Computed values

## FeCo6Pt7 (P4/mmm), -1.5% biaxial strain in the (001) plane, other dimensions held
EAM (force field) results
strain energy: 9.261 meV atom⁻¹
half-trace of the in-plane stress tensor (compression negative): -7.847 GPa